DFT results

- CoPd intermetallic in Pmmn, #59, (100) facet, thickness t = 9.2 Å: DFT (r2SCAN) density of electronic states g(E) within roughly 0.2 eV on either side of the Fermi level 0.811 states/eV per atom, near-E<sub>F</sub> spin polarization -68.71 %, highest spin moment of any atom 2.233 μ_B
- ordered AlAs<sub>0.875</sub>Sb<sub>0.125</sub> in C2, #5: hybrid DFT (HSE06) calculated widest band gap in the vicinity of the Fermi level 1.949 eV, calculated energy of the lowest unoccupied state relative to the highest occupied state 1.949 eV
- PtP<sub>2</sub>SnSe<sub>6</sub> in C2, #5: DFT (LDA) average electron effective mass 0.55 m₀
- TaTeF2 in P4/mmm: DFT (PBEsol) a-axis lattice constant 4.052 Å, lattice constant c 5.334 Å